Calculated properties

formula & symmetry & theory & calculated energy gap [eV] \\
\hline
NbAl$_{2}$ & Cmmm & r2SCAN meta-GGA & 0.0 \\
Bi4MgO8 & P-1 & HSE06 hybrid DFT & 1.7 \\